Calculated properties

At the RPBE level, a single Zr adatom at a B step (with a triangular microfacet) of Pd(111) (remark: the same calculation in r2SCAN+rVV10 missed its lab check on barriers; the search for paths was incomplete; the adatom is metastable, as it's lower once it enters or rearranges the surface; a saddle lies slightly off the traced path; the slab's magnetism may be an artefact) shows a hopping barrier on the upper terrace of 0.069 eV, a hopping barrier along the step's foot of 0.291 eV, a barrier for descending the step by a hop, from its upper edge of 1.212 eV, a Ehrlich-Schwoebel barrier by a hop (descent saddle less terrace saddle) of 1.142 eV, a barrier for descending the step by exchange, from its upper edge of 0.065 eV and a Ehrlich-Schwoebel barrier by exchange (descent saddle less terrace saddle) of -0.004 eV. According to r2SCAN+rVV10, the etch step (*N)2(*NH)SiF + HF(g) + NH3(g) → (*N)2SiF2···*NH2 + NH3(g) (HF adding across the Si-N back bond (to *NH), with NH3 as the proton's relay) on amorphous Si<sub>3</sub>N<sub>4</sub> surface bearing 4.3 fluorine atoms and 4.3 NH groups per square nanometer (initial Si coordination: F 1.59, N 1.69, N 1.80, N 1.84 Å, cell area 1.16 nm²) (remark: one patch of a glass that a learned potential made; one site of one small amorphous model; other bonds change too; the surface is metastable, as it has a lower form) has a zero-point correction to the activation barrier (from the adsorbed state) of 0.01 eV and a zero-point correction to the transition-state energy (relative to the separated reactants) of 0.18 eV. According to RPBE, the N<sub>i</sub>-v<sub>Nb</sub> associate in Nb (#229) (remark: not checked against measurements) has a formation energy relative to that of N's most stable site of 2.41 eV. According to harmonic transition-state theory on rev-vdW-DF2, the reaction CH3C(CH)(CH2)NH2* → CH3C(C)(CH2)NH2* + H* on Pt(111) (remark: this method missed its lab check on barriers) has a log10 of the forward rate constant in s⁻¹ (200 °C) of 7.2, a log10 of the forward rate constant in s⁻¹ (300 °C) of 8.3, a log10 of the forward rate constant in s⁻¹ (400 °C) of 9.1 and a log10 of the backward rate constant in s⁻¹ (300 °C, per site at unit coverages) of 6.8. According to PBE0-D3(BJ) on r2SCAN+rVV10 geometries, the reaction Si-H + HCl → Si-Cl + H2 of one molecule with one Si-H bond in hydrogenated a-Si containing 10 atomic percent hydrogen (represented by H<sub>12</sub>Si<sub>108</sub>) (single 1.49 Å Si–H bond, a low-TS choice, attacked Si with r(Si–H) = 1.49 Å and r(Si–Si) = 2.34, 2.36, 2.37 Å, leaving H linked to 1 Si) (remark: a learned potential made the glass; the highest of 3 saddles; a higher saddle may lie on the way) has a computed gap of the cell at Γ (at the transition state) of 2.08 eV. According to HSE06 on r2SCAN geometries, Te on Sb's site at the Sb core of the 30° Shockley partial in GaSb (F-43m) (Burgers vector 1/6⟨112⟩, line along ⟨110⟩, glide plane (111), core structure: glide set, with its core atoms paired along the line, one defect per 17.3 Å of line) (remark: not checked against measurements; includes the potential of a charged line, which depends on the cell; an electronic state is unsure) has a transition level above the bulk valence band (+1/-1, at the core) of 0.19 eV. At the LC-ωPBE-D3(BJ)/SMD//B3LYP-D4 level, the aqueous cleavage of the Hf-O bond of HfF3-OHf(OH)3 (a cluster model of HfO2) by water (3 further explicit waters, in pure water, hydrolysis) (remark: this method missed its lab check; includes the metal's uptake of water; the metal may hold too few waters; forms with a further bridge, which can be much lower, were left out) shows a Gibbs energy of the reactant complex relative to the separated reactants (25 °C) of -137.0 kJ/mol, a Gibbs energy of the transition state relative to the separated reactants (Hf-O breaks, 25 °C) of -71.4 kJ/mol and a Gibbs energy of the product complex relative to the separated reactants (25 °C) of -93.1 kJ/mol. According to r2SCAN ΔSCF on r2SCAN+rVV10 geometries, a Cl atom (in Cl3Ti; bonded to Ti, and to Si of the surface; one of 2 alike) of reacted TiCl4 (split into Cl3Ti (on Ge and Si) and Cl (on Si)) on adsorbate-free (100) surface of Si<sub>0.5</sub>Ge<sub>0.5</sub> with p(2×2)-ordered tilted dimers (adsorption density 0.82 nm⁻²) (remark: its lab check passed, but had no case like this; one random arrangement of the alloy; other products may be lower) has a core-level Cl 2p3/2 binding energy (from the vacuum level of the adsorbate-free surface, calibrated to one measured line) of 204.60 eV. At the HSE06 ΔSCF on r2SCAN+rVV10 geometries level, a C atom (in C5H2F6O2; bonded to 3 F and C; C-F 1.34 Å, C-C 1.52 Å) of reacted hexafluoroacetylacetone (enol) (inserted into a surface Si-Si bond) on (2×1)-reconstructed Si(100) surface with each dimer atom capped by one F (adsorption density 0.85 nm⁻²) (remark: not checked against measurements; other products may be lower) shows a core-level C 1s binding-energy shift (relative to C bonded to 3 F and C in gaseous Hhfac, 1.32, 1.34, 1.35 and 1.54 Å from its heavy neighbours) of -1.03 eV. At the PBEsol ΔSCF on r2SCAN+rVV10 geometries level, a surface N atom (bonded to 2 H and 2 Hf, and to Hf of the adsorbate; donating an H bond to Cl; 0.1 Å above the adsorbate-free surface's top heavy atom) beside intact adsorbed HfCl4 on aminated monoclinic HfO2(001), with 3.8 bridging NH2 and 3.8 bridging OH per nm² (coverage 0.95 per nm²) (remark: its lab check passed, but had no case like this; the surface is metastable, as it has a lower form) shows a core-level N 1s binding energy (from the vacuum level of the adsorbate-free surface, calibrated to one measured line) of 402.34 eV. At the rev-vdW-DF2 level, the reaction MoH2(EtCp)2* + O* → MoH2(cyclo[C(CHCH3)CHCHCHCH])(EtCp)* + OH* on Mo(110) precovered with 9.1 O per nm² (slab cell with a surface area of 1.75 nm²) shows a C-H distance in the transition state (breaking bond) of 1.53 Å, a H-O distance in the transition state (forming bond) of 1.19 Å, a magnitude of the transition state's imaginary frequency (rigid slab) of 1250 cm-1, a net Bader charge on the adsorbate in the transition state of -1.66 e and a zero-point correction to the forward barrier of -0.06 eV. At the PBEsol level, Zr/Re(0001) (single adatom) (remark: the same calculation in r2SCAN+rVV10 missed its lab check on barriers) shows a hopping diffusion barrier in the easiest direction of 0.222 eV. According to HSE06, H_i defect in amorphous In-W-Zn oxide, cation ratio In:W:Zn = 3:1:2 (simulation cell of 155 atoms, sample ID 2, Fermi level at the conduction band bottom, energies vs. ½H<sub>2</sub>) (remark: a learned potential made the glass; not checked against measurements) has a formation energy at the most stable site (charge +1) of -0.52 eV and a formation energy at the most stable site (charge -1, counting only the hydride at -1) of 0.03 eV. At the PBE0-D3(BJ) on r2SCAN+rVV10 geometries level, the reaction Al-O + H2 → Al-H + H-O of one molecule with one Al-O bond in glassy Al<sub>2</sub>SiO<sub>5</sub> (single typical site: bond length 1.76 Å, Al under attack with 4 O neighbors, departing O with 3 Al neighbors and angles to the bond of 114° and 128°) (remark: a learned potential made the glass; the attacked bond doesn't fully break) shows a computed gap of the cell at Γ (in the product) of 6.27 eV. At the harmonic transition-state theory on r2SCAN+rVV10//rev-vdW-DF2 level, the decomposition of chemisorbed or physisorbed RuH<sub>2</sub> to surface-bound RuH and H on Al/Ru-terminated RuAl(110) (remark: the same calculation in rev-vdW-DF2 missed its lab check on barriers; the energy of spin polarization is rev-vdW-DF2's; the slab's lower magnetic state isn't used) shows a log10 of the forward rate constant in s⁻¹ (200 °C) of 11.0, a log10 of the forward rate constant in s⁻¹ (300 °C) of 11.3 and a log10 of the forward rate constant in s⁻¹ (400 °C) of 11.6. At the PBEsol + Landauer transport level, Mn substituting for Sc at the Σ11 (113)[1-10] symmetric tilt grain boundary of L1₂ Al<sub>3</sub>Sc (solute coverage 0.9 atoms/nm²) (remark: the same calculation in r2SCAN missed its lab check on pure metals' clean boundaries; what a magnetic solute adds depends strongly on the functional; may not be converged) shows a specific resistance of one spin channel alone (spin up) of 3.43 fΩ m² and a specific resistance of one spin channel alone (spin down) of 3.44 fΩ m².